PBE run on InGaTe2 (I222), +1% biaxial strain in the (100) plane (remark: doubtful: the gap is so narrow that the bands may be crossed or inverted) finished: calculated band gap = 0.09 eV
LDA run on W4Se7Te (Cm), -2.4% biaxial strain in the (100) plane (remark: doubtful) finished: electron effective mass = 0.39 electron masses
MACE-MPA-0 (machine-learned potential) run on YAl3N4 (R-3m) finished: volume = 9.9 Å³ per atom
r2SCAN run on Y3Pd4 (R-3) finished: density of states within about 0.4 eV of the Fermi level = 0.495 states/eV per atom
PBEsol run on NiFeOS (R3m) (remark: doubtful) finished: formation energy = -0.49 eV per atom
PBEsol run on RuIr (P-6m2), +1% biaxial strain in the (10-10) plane, other dimensions held finished: calculated band gap = 0.00 eV
LDA run on L11 PtCu (R-3m) finished: formation energy = -0.14 eV per atom
GW (G0W0 from LDA) run on BaSe (Fm-3m), on the lattice of BaS finished: calculated band gap = 2.74 eV; vs expt.: unstrained BaSe (NaCl type, Fm-3m): band gap 3.42 eV (single crystal, 2 K, indirect, X conduction band to Gamma valence band)
r²SCAN+rVV10 run on SnPb (Fm-3m) finished: density of states within about 0.2 eV of the Fermi level = 0.564 states/eV per atom
MACE-MPA-0 (machine-learned potential) run on DyTlSeTe (R3m) finished: shear modulus (Hill average) = 19.69 GPa, Young's modulus (Hill average) = 49.14 GPa, elastic constant C11 = 60.75 GPa, elastic constant C12 = 14.82 GPa, elastic constant C13 = 21.25 GPa, elastic constant C33 = 56.16 GPa
GFN1-xTB (tight binding) run on Ga4Al4P7As (P3m1), +0.5% uniaxial strain along [0001] finished: energy relative to the unstrained cell = 0.224 meV/atom, uniaxial stress, positive in tension = 0.648 GPa
revPBE run on CoCu2 (P-3m1) finished: density of states within about 0.2 eV of the Fermi level = 0.736 states/eV per atom, mean Fermi velocity = 4.044 10⁵ m/s, spin polarisation near the Fermi level = -56.29 %, largest spin moment on one atom = 1.540 μB